First-principles data

Q: What does r2SCAN give for Ruddlesden–Popper Fe₂Sr₃O₅F₂?
A: The bulk modulus is 117 GPa.

Q: What does r2SCAN give for CoNb in Pm3̄m?
A: The bulk modulus is 197 GPa.

Q: What does r2SCAN+rVV10 give for MgAg₂GeTe₄ in I4̄2m?
A: The bulk modulus is 45 GPa.

Q: What does r2SCAN give for SnSc₂ in P6̄2m?
A: The bulk modulus is 72 GPa.

Task: estimate the r2SCAN result for AlMn₂Li in F4̄3m.
Answer: bulk modulus 60 GPa

Q: What does r2SCAN+U+rVV10 give for CuO in Pbcm?
A: The bulk modulus is 128 GPa.

Task: estimate the PBEsol result for GaMn₃Zr₂ in P6₃/mmc.
Answer: bulk modulus 186 GPa

Task: estimate the r2SCAN result for SnCo₅Mn₂ in Cmmm.
Answer: bulk modulus 179 GPa

Q: What does r2SCAN give for Fe₆MnSi in Cmmm?
A: The bulk modulus is 162 GPa.

Q: What does r2SCAN give for ordered VW₀.₅Mo₀.₅ in F4̄3m?
A: The bulk modulus is 245 GPa.

Task: estimate the r2SCAN result for chalcopyrite BeCN₂.
Answer: bulk modulus 332 GPa

Q: What does PBEsol give for V₂MnN₃ in Amm2?
A: The bulk modulus is 289 GPa.

Q: What does r2SCAN+U give for InMoO3 in P-1?
A: The bulk modulus is 152 GPa.

Q: What does r2SCAN+U give for FeMn₂YSr₂O₉ in P3̄c1?
A: The bulk modulus is 185 GPa.

Q: What does r2SCAN give for Ga₂Co₃Fe₃ in Pmmm?
A: The bulk modulus is 174 GPa.

Q: What does r2SCAN give for OsRe₄C in R3̄m?
A: The bulk modulus is 399 GPa.

Task: estimate the r2SCAN+D4 result for Sb₄Po₄SeS in P2/m.
Answer: bulk modulus 33 GPa

Task: estimate the r2SCAN+U result for BaFe4O7 in P-31c.
Answer: bulk modulus 133 GPa

Q: What does r2SCAN give for NiPt in Pmma?
A: The bulk modulus is 220 GPa.

Q: What does r2SCAN give for SnPtO₄ in Pmc2₁?
A: The bulk modulus is 94 GPa.

Q: What does r2SCAN give for AgCs in Pm3̄m?
A: The bulk modulus is 9 GPa.

Task: estimate the r2SCAN result for MnAlGe2 in Cmcm.
Answer: bulk modulus 79 GPa

Task: estimate the r2SCAN result for VInO₃ in Pm3̄m.
Answer: bulk modulus 204 GPa

Q: What does r2SCAN give for Ru₃ErO₉ in P3̄m1?
A: The bulk modulus is 116 GPa.